First-principles data

optB88-vdW//rev-vdW-DF2 run on surface reaction Al(CH₃)₂Cl_ads → Al(CH₃)Cl_ads + CH₃_ads over Mo(321) (remark: this method puts whole depositions too far uphill) finished: energy change of the surface reaction, each species adsorbed on its own = -0.50 eV